Computed values

## HfSnO₄ [P2₁2₁2, no. 18]
DFT (PBEsol) results
largest normal-mode wavenumber at the simulation cell's Brillouin-zone center: 748.5 1/cm

## Pb2ZrSnO6 [Fm-3m]
DFT (PBE) results
largest normal-mode wavenumber at the simulation cell's Brillouin-zone center: 780.8 1/cm

## CsCdI₃ [Pm3̄m, no. 221]
DFT-LDA results
largest normal-mode wavenumber at the simulation cell's Brillouin-zone center: 140.3 1/cm

## Mg3STe2 [Immm]
revPBE results
largest normal-mode wavenumber at the simulation cell's Brillouin-zone center: 315.9 1/cm

## K₄HgP₂ [R3̄m, no. 166]
AM05 results
largest normal-mode wavenumber at the simulation cell's Brillouin-zone center: 333.2 1/cm

## ordered Hf₀.₅Zr₀.₅SiSe₀.₅S₀.₅ [P4mm, no. 99]
r²SCAN+rVV10 results
largest normal-mode wavenumber at the simulation cell's Brillouin-zone center: 413.1 1/cm

## ZnCdNi4O8 [F-43m]
PET-OMat-S (machine-learned potential) results
largest normal-mode wavenumber at the simulation cell's Brillouin-zone center: 642.1 1/cm

## 3C-SiC [F4̄3m, no. 216]
r2SCAN meta-GGA results
largest normal-mode wavenumber at the simulation cell's Brillouin-zone center: 832.9 1/cm

## zinc-blende SnC [F-43m]
DFT (PBE) results
largest normal-mode wavenumber at the simulation cell's Brillouin-zone center: 605.8 1/cm

## CoNiTi₂O₆ [R3, no. 146]
DFT (PBEsol) results
remark: not the ground state
largest normal-mode wavenumber at the simulation cell's Brillouin-zone center: 649.9 1/cm
largest atomic spin magnetic moment: 2.381 Bohr magnetons
ΔE_mix vs. R3̄ NiTiO₃ and R3̄ CoTiO₃: 14.26 meV per atom

## ordered Al₀.₇₅Ga₀.₂₅As [P4̄3m, no. 215]
DFT (PBEsol) results
largest normal-mode wavenumber at the simulation cell's Brillouin-zone center: 371.9 1/cm

## AuCu3-type LaBi₃
DFT (PBEsol) results
largest normal-mode wavenumber at the simulation cell's Brillouin-zone center: 103.7 1/cm

## NaLaHfZrO₆ [Cm, no. 8]
DFT (PBEsol) results
largest normal-mode wavenumber at the simulation cell's Brillouin-zone center: 790.0 1/cm

## zinc-blende CdTe [F4̄3m, no. 216]
SevenNet-l3i5+D3(BJ) (machine-learned potential) results
largest normal-mode wavenumber at the simulation cell's Brillouin-zone center: 152.1 1/cm

## Ta₃TiZn₂Si₂ [Fmm2, no. 42]
MACE-MPA-0 (machine-learned potential) results
largest normal-mode wavenumber at the simulation cell's Brillouin-zone center: 276.8 1/cm

## Nb6AlAu [Pm-3]
rev-vdW-DF2 results
largest normal-mode wavenumber at the simulation cell's Brillouin-zone center: 282.2 1/cm